We ran rev-vdW-DF2 on an ordered monolayer of the phosphonic acid C10H6F17O3P (R-PO(OH)2 → RPO3H* + H*, R = 1H,1H,2H,2H-perfluorodecyl, H* on a surface anion) on (001) face of bare monoclinic WO3 (1.84 molecules per nm², 1 per cell) (remark: this kind of calculation missed its lab check; such tilts were far too large; protons moved, so the layer isn't quite the equation's product) and found that its tilt of the tails from the surface normal is 65 degrees.
When an ordered monolayer of the alkyne C6H10 (R-C≡CH → RCC* + ½ H2, R = butyl) on bare Ru(0001) (3.97 molecules per nm², 1 per cell) is calculated with rev-vdW-DF2 (remark: this kind of calculation missed its lab check; such tilts were far too large), the tilt of the tails from the surface normal is 44 degrees.
When an ordered monolayer of the thiol C8H18S (R-SH → RS* + H*, R = octyl, H* on a surface anion) on bare rutile TiO2(110) (2.61 molecules per nm², 1 per cell) is calculated with rev-vdW-DF2 (remark: this kind of calculation missed its lab check; sensitive to the slab's thickness; such tilts were far too large), the tilt of the tails from the surface normal is 65 degrees.
We ran rev-vdW-DF2 on an ordered monolayer of the phosphonic acid C12H27O3P (R-PO(OH)2 → RPO3H* + H*, R = dodecyl, H* on a surface anion) on (-111) face of bare monoclinic HfO2 (2.29 molecules per nm², 1 per cell) (remark: this kind of calculation missed its lab check; such tilts were far too large; protons moved, so the layer isn't quite the equation's product) and found that its tilt of the tails from the surface normal is 66 degrees.
When an ordered monolayer of the alkyne C8H6 (R-C≡CH → RCC* + ½ H2, R = phenyl) on bare (111)-oriented copper surface (3.64 molecules per nm², 1 per cell) is calculated with rev-vdW-DF2 (remark: this kind of calculation missed its lab check; such tilts were far too large), the tilt of the tails from the surface normal is 42 degrees.
We ran rev-vdW-DF2 on an ordered monolayer of the phosphonic acid C12H24F3O3P (R-PO(OH)2 → RPO3H* + ½ H2, R = 12,12,12-trifluorododecyl) on bare (110)-oriented tungsten surface (4.72 molecules per nm², 1 per cell) (remark: this kind of calculation missed its lab check; such tilts were far too large) and found that its tilt of the tails from the surface normal is 33 degrees.